Calculated properties

Calculations on substitutional P on the Te site (site 6 of 6) in Cd₃Hg₂ZnTe₆ (space group P1) (1 out of 18) with WC (remark: doubtful: it includes the strain energy of another functional's geometry) yield a substitution energy of 1.15 eV.